CaCdMo₂O₈ (I4̄) by vdW-DF-C09 (remark: doubtful) → m_h* (harmonic average over directions) 2.219 mₑ
CaIn₂Te₄ (I422), biaxial ε_∥ = -4.5%, (001) plane by LDA → m_h* (harmonic average over directions) 0.381 mₑ
LiAg₂SbSe₄ (I4̄) by r²SCAN → m_h* (harmonic average over directions) 0.322 mₑ
hexagonal SrNiO₃ (P6₃/mmc) by r²SCAN → m_h* (harmonic average over directions) 3.633 mₑ